Calculated properties

gas-phase dissociative electron attachment e⁻ + BMe2(SMe) → BMe2 + SMe⁻
functional: CCSD(T)//ωB97X-D3(BJ)
remark: not checked against measurements
thermodynamic threshold (T = 0 K): 2.77 eV

gas-phase dissociative ionization e⁻ + ScEtCl2 → ScCl2⁺ + C2H5 + 2 e⁻
functional: PBE0-D3(BJ)//ωB97X-D3(BJ)
remark: not checked against measurements
thermodynamic threshold (T = 0 K): 9.91 eV

gas-phase dissociative ionization e⁻ + SiH2(NCMe) → SiH(NCMe) + H⁺ + 2 e⁻, NCMe: acetonitrile
functional: PBE0-D3(BJ)//ωB97X-D3(BJ)
remark: not checked against measurements
thermodynamic threshold (T = 0 K): 16.57 eV

gas-phase dissociative ionization e⁻ + CH2=CHCN → C2H3 + CN⁺ + 2 e⁻, parent molecule: acrylonitrile
functional: r2SCAN-D4//ωB97X-D3(BJ)
thermodynamic threshold (T = 0 K): 19.40 eV

the gas-phase dissociative electron attachment e⁻ + CBrI2 → CBrI + I⁻
functional: PBE0-D3(BJ)//ωB97X-D3(BJ)
remark: not checked against measurements
thermodynamic threshold (T = 0 K): -0.94 eV

F-loss channel forming WCl5⁻ in DEA to gaseous WFCl5
functional: PBE0-D3(BJ)//ωB97X-D3(BJ)
remark: not checked against measurements
thermodynamic threshold (T = 0 K): 0.42 eV

formation of the CuF⁺/Cl⁻ ion pair in electron collisions with free CuFCl molecules
functional: CCSD(T)//ωB97X-D3(BJ)
remark: not checked against measurements
thermodynamic threshold (T = 0 K): 9.85 eV

electron-induced cleavage of a free Ni(C2H4)(CO) molecule into neutral Ni(C2H4), the CO⁺ fragment ion and 2 outgoing electrons
functional: CCSD(T)//ωB97X-D3(BJ)
remark: not checked against measurements; some of this molecule's thresholds have a large triples correction
thermodynamic threshold (T = 0 K): 16.07 eV

gas-phase electron-impact dissociative ionization e + BCl2(NH3) → BCl2⁺ + NH3 + 2e
functional: PBE0-D3(BJ)//ωB97X-D3(BJ)
remark: not checked against measurements
thermodynamic threshold (T = 0 K): 8.61 eV

electron-induced ion-pair dissociation of gaseous Mo(C6H6)(CO) into C6H6⁺ and Mo(CO)⁻
functional: r2SCAN-D4//ωB97X-D3(BJ)
remark: not checked against measurements; the double hybrid and the other functionals disagree; a ground state's spin is unsure
thermodynamic threshold (T = 0 K): 10.73 eV

the gas-phase dissociative electron attachment e⁻ + SnH2(iPr) → SnH2 + iPr⁻
functional: CCSD(T)//ωB97X-D3(BJ)
remark: not checked against measurements
thermodynamic threshold (T = 0 K): 1.66 eV

the gas-phase dissociative ionization e⁻ + IrCp(C2H4)(CO) → Ir(C2H4)(CO)⁺ + Cp + 2 e⁻
functional: PBE0-D3(BJ)//ωB97X-D3(BJ)
remark: not checked against measurements
thermodynamic threshold (T = 0 K): 11.81 eV